DFT results

MACE-MPA-0 (machine-learned potential) predicts that KLiNb2O6 in R3 has an enthalpy of mixing ΔH_mix from the R3c end members LiNbO3 and KNbO3 of 46.52 meV per atom.